formula  system  method  remark  A_iso(11B) of the atom with the highest spin population, q = -1 [MHz]
a Si dangling bond (backed by three C) with B in place of the Si near the interface of nitrided SiO2 on the polar faces of 4H-SiC  0.7 Å into the 4H-SiC from interface 1, the Si face, (0001), of 4H-SiC against nitrided SiO2  hybrid DFT (HSE06)  one site in one model; this method missed its lab check  43.2